When rhenium at the coincidence-lattice interface of rhodium (111) with the titanium-terminated (111) face of TiN (energetically preferred site, 1.00 nm² of interface per solute atom, 16:13 surface cells matched at 13.9°, mismatch strain of -0.4% and -0.4% taken up by TiN) is calculated with r2SCAN (remark: an idealized interface, with no sites tried inside the TiN), the distance between the rhenium solute and its closest rhodium neighbor is 2.63 Å, the Bader charge on the Re solute atom is 0.62 e and the Voronoi cell volume of the Re solute is 13.6 Å3.

We ran LAK on r²SCAN geometries on an O atom (bonded to 3 Ga; 3.56 Å from the defect) at interstitial H (charge +1; as a hydroxyl; nearest metals Ga at 2.5 Å, Ga at 2.7 Å, Ga at 2.7 Å, In at 2.7 Å and Ga at 3.3 Å) in In-Ga-O in the amorphous phase (In:Ga at. ratio 1:2) (remark: such values missed their lab check; a learned potential made the glass) and found that its ¹⁷O QCC (C_Q) is 6.34 MHz.